HSE06 gives monoclinic Cd3S4Se2Zn3 (Cm) a mean distance from S to its 4 nearest neighbours of 2.459 Å.